## tetragonal calcium iron fluoride CaFeF4 [I4/mcm], -2.4% biaxial strain in the (001) plane
PBEsol results
net moment: 0.7 μB/atom

## spinel CuRh4FeS8 [F-43m]
LDA results
net moment: 0.3 μB/atom

## cubic Eu-Ni-Ga compound Eu3Ni4Ga4 [I-43m]
PBE+U results
net moment: 1.9 μB/atom

## cubic perovskite lanthanum cobalt oxide, at 2.5 GPa
WC results
remark: doubtful
net moment: 0.3 μB/atom
experimental value: LaCoO3 (phase not stated): saturation moment per atom 0.14 μB (epitaxial film under tensile strain)

## Mn3Co2Al3 [P-6m2]
PBEsol results
net moment: 1.3 μB/atom

## hexagonal cobalt monoselenide [P63/mmc], on the lattice of CrSe
PBE results
net moment: 0.7 μB/atom

## orthorhombic Fe-Pt-Pd compound Fe2PtPd [Pmm2], on the lattice of Fe2PtNi
PW91 results
net moment: 1.5 μB/atom

## trigonal Ru-Rh-Co compound RuRhCo2 [P3m1], -0.75% biaxial strain in the (0001) plane
LDA results
net moment: 0.7 μB/atom